First-principles data

With DFT-r2SCAN, we obtain for AlCrP in I4mm a ⟨V_Bader⟩(Cr) of 13.0 Å3, a ⟨V_Bader⟩(Al) of 6.2 Å3 and a ⟨V_Bader⟩(P) of 17.4 Å3.